compound; space group; system; theory; remark; result
wurtzite gallium mononitride; P63mc; Mn-vacancy pair (Mn_Ga–Va_Ga), charge -2, spin 3/2, about Cs symmetry, nucleus: N with 1 Mn at 1.72 Å and 2 Ga at 1.94 Å, 1.72 Å from the atom with the most spin; r²SCAN on HSE06 geometries; "may be spin-contaminated; in a test radical the isotropic part was over 25% off the all-electron value"; "isotropic ¹⁴N hfcc -7.56 MHz; ¹⁴N anisotropic hyperfine constant b (A∥ = a + 2b) -2.68 MHz"
wurtzite aluminium nitride; -; Sc-vacancy pair (Sc_Al–Va_N), charge +2, spin 1/2, about Cs symmetry, nucleus: N with 4 Al at 1.82 to 1.91 Å, 4.71 Å from the atom with the most spin, mean of 2 alike; DD-PBE0 on HSE06 geometries; -; "isotropic ¹⁴N hfcc 3.84 MHz; ¹⁴N anisotropic hyperfine constant b (A∥ = a + 2b) 1.31 MHz; e²Qq/h (¹⁴N) 0.29 MHz; net unpaired spin inside the atomic Voronoi polyhedron 0.025 electrons"
BN (boron nitride); F-43m; vacancy-H pair (Va_N–H_i), charge +1, spin 1/2, about C3v symmetry, nucleus: N with 4 B at 1.49 to 1.58 Å, 2.98 Å from the atom with the most spin, mean of 3 alike; HSE06; -; "isotropic ¹⁴N hfcc 2.38 MHz; ¹⁴N anisotropic hyperfine constant b (A∥ = a + 2b) 1.23 MHz; e²Qq/h (¹⁴N) -0.33 MHz; EFG asymmetry (V_xx − V_yy)/V_zz 0.80; net unpaired spin inside the atomic Voronoi polyhedron 0.022 electrons; site-projected net spin of s character (PAW sphere) 0.001 electrons"
β-Si3N4; P63/m; C on N's site next to Mg on Si's site, charge 0, spin 1/2, on the N site with 3 Si at a mean 1.73 Å, about C1 symmetry, nucleus: N with 3 Si at 1.73 to 1.74 Å, 2.75 Å from the atom with the most spin; DD-PBE0 on HSE06 geometries; -; "isotropic ¹⁴N hfcc 9.96 MHz; ¹⁴N anisotropic hyperfine constant b (A∥ = a + 2b) 2.92 MHz; e²Qq/h (¹⁴N) -2.15 MHz; net unpaired spin inside the atomic Voronoi polyhedron 0.052 electrons"